Simulation summary

| Formula | Space group | Case | Method | Remark | Formation energy E$_{f}$ [eV] |
|---|---|---|---|---|---|
| Y$_{4}$AlS$_{3}$ | Cmmm | neutral Y interstitial, 32-atom host supercell, chemical potentials taken from the elemental phases | MACE-MPA-0 (machine-learned potential) | - | 4.41 |
| lanthanum niobate (LaNbO$_{4}$) | P2$_{1}$ | neutral La vacancy, 24-atom host supercell, chemical potentials taken from the elemental phases | SCAN | doubtful: it includes the strain energy of another functional's geometry | 14.40 |
| Sr$_{2}$RuZnO$_{6}$ | I4/m | neutral Zn vacancy, 40-atom host supercell, chemical potentials taken from the elemental phases | GAM | doubtful: it includes the strain energy of another functional's geometry | 3.64 |
| In5GaP3As3 | Pm | neutral P vacancy (site 1 of 3), 24-atom cell, from the pure elements | PBEsol | - | 2.21 |
| CaY$_{2}$In$_{9}$ | P4/mmm | neutral In vacancy (site 2 of 4), 24-atom host supercell, chemical potentials taken from the elemental phases | r²SCAN | doubtful | 1.09 |
| IrGaO$_{4}$ | I4$_{1}$md | neutral O interstitial, 24-atom host supercell, chemical potentials taken from the elemental phases | HSE06 | doubtful: it includes the strain energy of another functional's geometry | 3.63 |
| LaAu$_{4}$ZnAl$_{2}$ | R$\bar{3}$m | neutral Al antisite on the Au site (4-fold site), 32-atom host supercell, chemical potentials taken from the elemental phases | PBEsol | - | 0.82 |
| Sc$_{2}$Au$_{3}$In | P$\bar{3}$m1 | neutral In antisite on the Sc site (next to 8 Au, 3 In and 3 Sc), 36-atom host supercell, chemical potentials taken from the elemental phases | r²SCAN | - | 1.72 |
| WSn$_{3}$S$_{4}$Se$_{4}$ | Cm | neutral Se vacancy (site 3 of 3), 24-atom host supercell, chemical potentials taken from the elemental phases | r²SCAN | - | 1.34 |
| In$_{4}$Ga$_{3}$AlSe$_{8}$ | P$\bar{4}$2m | neutral Al antisite on the In site, 32-atom host supercell, chemical potentials taken from the elemental phases | PBEsol | - | 0.40 |
| CaBi$_{2}$ZrO$_{6}$ | R3 | neutral Bi vacancy (site 1 of 2), 30-atom host supercell, chemical potentials taken from the elemental phases | mBEEF | doubtful: it includes the strain energy of another functional's geometry | 4.44 |
| ordered Ba$_{0.5}$Sr$_{0.5}$Al$_{2}$ | F$\bar{4}$3m | neutral Al vacancy, 24-atom host supercell, chemical potentials taken from the elemental phases | PET-MAD-S 1.6 (machine-learned potential) | - | 1.14 |
| Sc$_{2}$InAl$_{5}$N$_{8}$ | Pm | neutral Al vacancy (site 2 of 5), 32-atom host supercell, chemical potentials taken from the elemental phases | PBEsol | - | 9.18 |
| plutonium disilicide (PuSi$_{2}$) | P6/mmm | neutral Pu vacancy, 36-atom supercell, Pu-rich conditions | LDA | not the ground state | 3.50 |
| MnSnIn$_{4}$S$_{8}$ | R3m | neutral S vacancy (next to 3 In and 1 Sn), 28-atom host supercell, chemical potentials taken from the elemental phases | PBEsol | not the ground state | 1.81 |
| Ir7Cu | Fm-3m | neutral Cu vacancy, 32-atom cell, Ir-rich | MACE-MPA-0 (machine-learned potential) | - | 1.77 |
| Hf$_{3}$Co$_{2}$Zn$_{3}$ | P31m | neutral Zn vacancy, 24-atom host supercell, chemical potentials taken from the elemental phases | MACE-MPA-0 (machine-learned potential) | - | 1.77 |
| Ca$_{2}$MnTaO$_{6}$ | P2$_{1}$/m | neutral Ca vacancy (site 2 of 2), 40-atom host supercell, chemical potentials taken from the elemental phases | HSE06 | doubtful: it includes the strain energy of another functional's geometry | 8.45 |
| diyttrium carbide electride | R$\bar{3}$m | neutral interstitial O atom, 36-atom supercell, C-rich conditions | optPBE-vdW | doubtful: it includes the strain energy of another functional's geometry | -6.36 |
| TiFe$_{2}$Ga | Fm$\bar{3}$m | neutral Ga vacancy, 32-atom host supercell, chemical potentials taken from the elemental phases | BEEF-vdW | doubtful: it includes the strain energy of another functional's geometry | 4.11 |
| VRuMo$_{2}$O$_{10}$ | P4 | neutral O vacancy (next to 2 Ru), 28-atom host supercell, chemical potentials taken from the elemental phases | SOGGA | doubtful: it includes the strain energy of another functional's geometry | 3.67 |
| La$_{2}$CuIn$_{7}$ | P4mm | neutral In vacancy (site 3 of 5), 30-atom host supercell, chemical potentials taken from the elemental phases | optB88-vdW | doubtful: it includes the strain energy of another functional's geometry | -0.80 |
| LaPbSbO$_{6}$ | P312 | neutral interstitial H atom, 27-atom host supercell, chemical potentials taken from the elemental phases | r²SCAN+rVV10 | doubtful: it includes the strain energy of another functional's geometry | 0.00 |
| La2AgAu3Sn4 | P-4m2 | neutral Ag-on-Sn antisite (site 2 of 3), 30-atom cell, from the pure elements | N12 | doubtful: it includes the strain energy of another functional's geometry | 0.56 |